DFT results

Task: estimate the r²SCAN result for Bi diffusion via vacancies in Al (Fm-3m) (substituting for Al, as a complex with a vacant Al site) (remark: this method missed its lab check on differences between solutes).
Answer: diffusion activation energy at the equilibrium vacancy concentration 1.03 eV and activation energy of diffusion at a fixed vacancy concentration 0.30 eV